lanthanum aluminum oxide (La3Al2O7) (space group I4/mmm), In_Al, 1 of 8 replaced by r²SCAN → energy of substitution 5.2 eV
CN7Zr8 (space group P4/mmm), V_N^{0} (site 1 of 4), 32-site supercell, all Δμ = 0 relative to the elemental phases by HSE06 (remark: doubtful: it includes the strain energy of another functional's geometry) → E_f 3.5 eV
intermetallic Mg6Ag2Ga (space group P-3m1), V_Mg^{0} (next to 3 Ag, 1 Ga and 10 Mg), 36-site supercell, all Δμ = 0 relative to the elemental phases by PBEsol (remark: doubtful) → E_f 0.3 eV
CdNa2SSe3Si (space group Cm) by HSEsol → directional harmonic mean hole mass ⟨1/m_h*⟩⁻¹ 0.755 mₑ, formation energy referenced to the I-42m phases of Na2CdSiSe4 and Na2CdSiS4 1.620 meV atom⁻¹
Ga2AsSb (space group Pmn21), (100) surface, 8.3 Å film by HSE06 → mean NN distance 2.497 Å, vertical distance between the film's topmost and bottommost nuclei 7.106 Å, minimum nearest-neighbour distance 2.432 Å
SrNbNO2 (space group P4mm), Si substituting for N, 1 in 8 by r²SCAN → lattice parameter along the a axis 3.953 Å, lattice parameter c 4.632 Å, average distance from the impurity site to its closest neighbour 2.327 Å, volume change per atom 3.103 %
β-AgGaO2, (100) surface plane, d_slab = 8.2 Å by SCAN+rVV10 → ionisation energy 5.8 eV
CeAu4Zn2 (space group I4/mmm), (100) surface, 6.9 Å film by PBEsol → magnetic moment 0.1 μ_B/atom
intermetallic Pt2AuCuPd4 (space group I4/mmm) by EAM (force field) → volume per atom 15 Å³ per atom
Mo3Se6Te2W (space group Imm2), W_Se^{0} (site 1 of 3), supercell size: 24 atoms by PBE0 (remark: doubtful: the run may have ended in a false, metastable or unconverged electronic or spin state) → calculated largest energy gap near the Fermi level 0.246 eV, calculated energy gap between occupied and unoccupied states 0.000 eV
Po3Ra2Sr (space group P-3m1), (10-10) surface plane, d_slab = 17.4 Å by HSE06 → ionisation energy 4.6 eV
lithium strontium phosphide (LiSrP) (space group P-6m2), (11-20) surface plane, d_slab = 10.6 Å by PBEsol → calculated E_gap 0.4 eV
silver indium antimonide (AgIn5Sb) (space group I4mm), (100) surface plane, d_slab = 6.6 Å by PBEsol (remark: doubtful: the cells may differ in a second way, such as a distortion that only some of them made, so their differences needn't come from the stated change) → E_surf 0.4 J m⁻²
P2Se4Zr5 (space group C2/m), P_Zr^{0} (site 3 of 3), supercell size: 33 atoms by rVV10 → D(E) averaged from about 0.4 eV below to about 0.4 eV above E_F 0.374 states/eV per atom
FePt2Zn (space group P4/mmm), (110) surface, 7.8 Å film by PBEsol → magnetic moment 0.9 μ_B/atom
Cu3S4Sb (space group Pmn2_1), Bi_Cu (site 1 of 2), 1 of 12 replaced by PBEsol → energy of substitution 0.8 eV